formula; case; method; remark; result
bare TiN(100) surface; "hydridodimethylaluminium adsorbed on a full inhibitor layer of aniline (bound by aniline → C6H6N* + ½ H2; 4.5 per nm²), less one molecule per cell,, 1.78 nm² supercell"; transition-state theory on r2SCAN+rVV10; "not checked against measurements; with estimated vibrations"; "Arrhenius activation energy of molecular desorption (250 °C) 1.93 eV; log10 of the prefactor of molecular desorption in s⁻¹ (250 °C) 19.9; log10 of the rate constant of molecular desorption in s⁻¹ (150 °C) -3.1; log10 of the rate constant of molecular desorption in s⁻¹ (250 °C) 1.3; log10 of the rate constant of molecular desorption in s⁻¹ (350 °C) 4.3"
amorphous HfO₂ with 6.7 OH per 100 Å² of surface; "tris(methylcyclopentadienyl)yttrium adsorbed on a full inhibitor layer of butanethiol (bound by BuSH + OH* → C4H9S* + H2O; 3.3 per nm²), 1.19 nm² supercell"; transition-state theory on HSE06-D3(BJ)//r2SCAN+rVV10; "not checked against measurements; crowded by its periodic images; one patch of a glass that a learned potential made; with estimated vibrations"; "Arrhenius activation energy of molecular desorption (250 °C) 0.81 eV; log10 of the rate constant of molecular desorption in s⁻¹ (150 °C) 8.5; log10 of the rate constant of molecular desorption in s⁻¹ (250 °C) 10.4; log10 of the rate constant of molecular desorption in s⁻¹ (350 °C) 11.6"
0.25 ML O(hcp)/Ru(0001) in the (2×2) phase; "bis(ethylcyclopentadienyl)ruthenium adsorbed on a full inhibitor layer of aniline (bound by aniline → C6H6N* + ½ H2; 4.0 per nm²), less one molecule per cell,, 1.76 nm² supercell"; transition-state theory on optB88-vdW//r2SCAN+rVV10; "not checked against measurements; with estimated vibrations"; "Arrhenius activation energy of molecular desorption (250 °C) 0.96 eV; log10 of the rate constant of molecular desorption in s⁻¹ (150 °C) 6.7; log10 of the rate constant of molecular desorption in s⁻¹ (250 °C) 9.0; log10 of the rate constant of molecular desorption in s⁻¹ (350 °C) 10.4"
bare W(110); "HfCl4 adsorbed on a full inhibitor layer of imidazole (bound by imidazole → C3H3N2* + ½ H2; 6.1 per nm²), less one molecule per cell,, 1.48 nm² cell"; transition-state theory on rev-vdW-DF2//r2SCAN+rVV10; "not checked against measurements; the inhibitors move aside, over an unknown barrier; with estimated vibrations"; "Arrhenius activation energy of molecular desorption (250 °C) 1.05 eV; log10 of the rate constant of molecular desorption in s⁻¹ (150 °C) 5.8; log10 of the rate constant of molecular desorption in s⁻¹ (250 °C) 8.2; log10 of the rate constant of molecular desorption in s⁻¹ (350 °C) 9.8"
(101)-oriented α-cristobalite SiO₂ capped with 4.9 OCH₃ per nm² of surface; MoCl5 adsorbed, 1.63 nm² supercell; transition-state theory on rev-vdW-DF2//r2SCAN+rVV10; not checked against measurements; "Arrhenius activation energy of molecular desorption (250 °C) 0.50 eV; log10 of the rate constant of molecular desorption in s⁻¹ (150 °C) 11.7; log10 of the rate constant of molecular desorption in s⁻¹ (250 °C) 12.8"
bare Mo(110); "tris(tert-butoxy)(hydroxy)silane adsorbed on a full inhibitor layer of aniline (bound by aniline → C6H6N* + ½ H2; 2.6 per nm²), less one molecule per cell,, 1.54 nm² cell"; transition-state theory on optB88-vdW//r2SCAN+rVV10; "not checked against measurements; with estimated vibrations"; "Arrhenius activation energy of molecular desorption (250 °C) 1.47 eV; log10 of the rate constant of molecular desorption in s⁻¹ (150 °C) 2.2; log10 of the rate constant of molecular desorption in s⁻¹ (250 °C) 5.5; log10 of the rate constant of molecular desorption in s⁻¹ (350 °C) 7.8"